[transition-state theory on r²SCAN+rVV10 (no better than guessing on published processes)] pair of bare Mo(110) and, as its reference, amorphous SiO2 with 4.1 OH/nm², initial uptake of bis(tert-butylimido)bis(dimethylamido)molybdenum after the inhibitor (dimethylamino)trimethylsilane (100 Pa; a layer with a one-molecule gap in each cell wherever it stays), P_prec = 10 Pa (remark: this method missed its lab check on sticking probabilities; first steps on ideal surfaces, not a film's selectivity; one patch of a glass that a learned potential made; the slab has a lower form; this approach missed its lab check on selectivity; uptake on Mo(110) may be too high; uptake on SiO2 is rough): log10 uptake rate on Mo(110) minus log10 uptake rate on SiO2 at 150 °C = 2.8, log10 uptake rate on Mo(110) minus log10 uptake rate on SiO2 at 250 °C = 3.9